Simulation summary

1. AlNiTcTi [F-43m]: DFT (PBEsol) near-Fermi-level density of states (DOS, window half-width ≈ 0.2 eV) 0.185 states/eV per atom, average electron speed at the Fermi level 2.763 10⁵ m/s, G_VRH 99.38 GPa, Young's modulus (Voigt–Reuss–Hill average) 255.2 GPa, stiffness matrix element C11 331.2 GPa, stiffness matrix element C12 129.6 GPa
2. NbZrSe4 [P2/m]: GFN1-xTB (tight binding) (remark: doubtful: it relaxed to a cell whose proportions differ from the given one's by over 8%) near-Fermi-level density of states (DOS, window half-width ≈ 0.2 eV) 1.234 states/eV per atom
3. IrMnO4 [P2/m], -1% biaxial strain in the (100) plane: rVV10 near-Fermi-level density of states (DOS, window half-width ≈ 0.2 eV) 0.490 states/eV per atom, spin polarization near EF 47.06 %, largest atomic spin magnetic moment 2.597 μ_B, E_strained − E_unstrained 2.265 meV atom⁻¹, mean in-plane stress σ∥ (positive = tensile) -3.174 GPa
4. Pd3IrGe2Si2 [P4mm]: r2SCAN meta-GGA near-Fermi-level density of states (DOS, window half-width ≈ 0.2 eV) 0.190 states/eV per atom
5. WAs [Pnma]: DFT (PBEsol) near-Fermi-level density of states (DOS, window half-width ≈ 0.2 eV) 0.435 states/eV per atom
6. Ti2HfVN4 [R3m], +1.5% biaxial strain in the (0001) plane: mBEEF near-Fermi-level density of states (DOS, window half-width ≈ 0.2 eV) 0.496 states/eV per atom, E_strained − E_unstrained 6.310 meV atom⁻¹, mean in-plane stress σ∥ (positive = tensile) 7.498 GPa
7. GaNb2C MAX phase, +1% uniaxial strain along [0001], other dimensions held: DFT (PBEsol) near-Fermi-level density of states (DOS, window half-width ≈ 0.2 eV) 0.428 states/eV per atom, E_strained − E_unstrained 1.330 meV atom⁻¹, applied uniaxial stress (σ > 0 for tension) 2.874 GPa
8. NbTaMn [P3m1], on the lattice of TiTaNb: DFT-LDA near-Fermi-level density of states (DOS, window half-width ≈ 0.2 eV) 0.861 states/eV per atom, average electron speed at the Fermi level 4.066 10⁵ m/s
9. Ti2GaC MAX phase [P63/mmc], -2.4% uniaxial strain along [0001]: MS2 near-Fermi-level density of states (DOS, window half-width ≈ 0.2 eV) 0.333 states/eV per atom
10. InAuTeSe [P4mm]: TPSS near-Fermi-level density of states (DOS, window half-width ≈ 0.2 eV) 0.393 states/eV per atom
11. AgAuHf2 [Pmma]: r2SCAN meta-GGA near-Fermi-level density of states (DOS, window half-width ≈ 0.2 eV) 0.476 states/eV per atom
12. Cr2Pd3Pt5 [Pm], no spin: DFT (PBEsol) near-Fermi-level density of states (DOS, window half-width ≈ 0.2 eV) 1.151 states/eV per atom, energy difference ΔE relative to the ferromagnetically initialised solution 62.28 meV per Cr atom
13. AlFe6Ge2 [P-62m]: DFT (PBEsol) near-Fermi-level density of states (DOS, window half-width ≈ 0.2 eV) 0.840 states/eV per atom, spin polarization near EF -40.94 %, G_VRH 42.59 GPa, Young's modulus (Voigt–Reuss–Hill average) 118.0 GPa, stiffness matrix element C11 250.8 GPa, stiffness matrix element C12 141.2 GPa
14. Co2CrGe [Fm-3m], -4.5% biaxial strain in the (110) plane, other dimensions held: DFT (PBEsol) near-Fermi-level density of states (DOS, window half-width ≈ 0.2 eV) 0.583 states/eV per atom, average electron speed at the Fermi level 1.916 10⁵ m/s, spin polarization near EF 81.50 %, largest atomic spin magnetic moment 2.025 μ_B, MAE per atom (> 0 for easy axis) 0.005 meV atom⁻¹, magnetocrystalline anisotropy energy density (positive for an easy axis) 0.077 MJ/m³
15. SnAg3Sr4 [Pmm2], +2% biaxial strain in the (001) plane: r2SCAN meta-GGA near-Fermi-level density of states (DOS, window half-width ≈ 0.2 eV) 0.696 states/eV per atom, mean in-plane stress σ∥ (positive = tensile) 0.968 GPa
16. Ba2CoPtN [P4/mmm]: HSEsol (remark: not the ground state; doubtful) near-Fermi-level density of states (DOS, window half-width ≈ 0.2 eV) 0.309 states/eV per atom, G_VRH 30.90 GPa, Young's modulus (Voigt–Reuss–Hill average) 81.97 GPa, stiffness matrix element C11 127.6 GPa, stiffness matrix element C12 40.95 GPa, stiffness matrix element C13 33.04 GPa
17. PtFe3 [P2/m], on the lattice of Fe3Ni: BEEF-vdW near-Fermi-level density of states (DOS, window half-width ≈ 0.2 eV) 0.748 states/eV per atom, average electron speed at the Fermi level 3.565 10⁵ m/s, spin polarization near EF -42.03 %, largest atomic spin magnetic moment 2.648 μ_B; vs experiment: unstrained PtFe3 (ordered fcc, Pm-3m): ordered moment = 2.7 μB (for Fe)
18. B2 AlIr [Pm-3m], +1.5% biaxial strain in the (111) plane: r²SCAN+rVV10 (remark: doubtful) near-Fermi-level density of states (DOS, window half-width ≈ 0.2 eV) 0.271 states/eV per atom, average electron speed at the Fermi level 4.432 10⁵ m/s
19. AlCoMg2 [P6_3/mmc]: HSE12 near-Fermi-level density of states (DOS, window half-width ≈ 0.2 eV) 0.450 states/eV per atom
20. PdNi2PtLa4 [Pmm2]: HSE06 hybrid DFT near-Fermi-level density of states (DOS, window half-width ≈ 0.2 eV) 0.624 states/eV per atom
21. BiIn [P-6m2]: DFT-LDA (remark: doubtful: the k-mesh, or the interpolation on it, may be too coarse) near-Fermi-level density of states (DOS, window half-width ≈ 0.2 eV) 0.546 states/eV per atom
22. TiMo2S6 [P-31m]: rev-vdW-DF2 near-Fermi-level density of states (DOS, window half-width ≈ 0.2 eV) 0.503 states/eV per atom
23. Ta2Au [C2/m]: HSE06 hybrid DFT near-Fermi-level density of states (DOS, window half-width ≈ 0.2 eV) 0.589 states/eV per atom
24. Sr2CaRuO6 [I4/m], -1.6% biaxial strain in the (001) plane: r2SCAN meta-GGA near-Fermi-level density of states (DOS, window half-width ≈ 0.2 eV) 0.259 states/eV per atom, spin polarization near EF 99.98 %, largest atomic spin magnetic moment 1.187 μ_B, E_strained − E_unstrained 4.468 meV atom⁻¹, mean in-plane stress σ∥ (positive = tensile) -3.563 GPa
25. Rh4TiMg3 [P4/mmm], +3.6% uniaxial strain along [001], other dimensions held: LAK near-Fermi-level density of states (DOS, window half-width ≈ 0.2 eV) 0.356 states/eV per atom
26. CuNiAl [P3m1]: vdW-DF-cx near-Fermi-level density of states (DOS, window half-width ≈ 0.2 eV) 0.695 states/eV per atom
27. CoRuW [P6_3/mmc]: HSE06 hybrid DFT near-Fermi-level density of states (DOS, window half-width ≈ 0.2 eV) 0.340 states/eV per atom
28. Sr2Pd3Ag4 [Fmmm]: MS-B86bl near-Fermi-level density of states (DOS, window half-width ≈ 0.2 eV) 0.311 states/eV per atom
29. AgCu2Sn5 [Cm]: HSE06 hybrid DFT near-Fermi-level density of states (DOS, window half-width ≈ 0.2 eV) 0.341 states/eV per atom
30. Ni2Ru3Y [P6/mmm], on the lattice of YFe3Ni2: DFT (PBEsol) (remark: doubtful) near-Fermi-level density of states (DOS, window half-width ≈ 0.2 eV) 0.849 states/eV per atom
31. PbZnCu2S4 [I-42m]: DFT-LDA near-Fermi-level density of states (DOS, window half-width ≈ 0.2 eV) 0.282 states/eV per atom
32. Sn2InNi6 [C2/m]: AM05 near-Fermi-level density of states (DOS, window half-width ≈ 0.2 eV) 0.731 states/eV per atom